Simulation summary

Formula & Case & Functional & Remark & Result \\
\hline
wurtzite AlN with Mg on 12.5% of the cation sites and Hf on 12.5% of the cation sites, with the dopants confined to every second basal plane & stress-free, Al36Mg6Hf6N48 cell, lowest unconstrained path found for polarization reversal in 48 formula units & DFT-PBEsol & not checked against measurements & switching barrier 73.8 meV per formula unit \\
isolated La⁰–Re⁰ atom pair & most stable electronic state found within the spin-unrestricted approach & scalar-relativistic CCSD(T) & unlike r2SCAN's & net number of unpaired spins (0.8 Å apart) 2; net number of unpaired spins (1.8 Å apart) 0.00; net number of unpaired spins (2 Å apart) 0.00 \\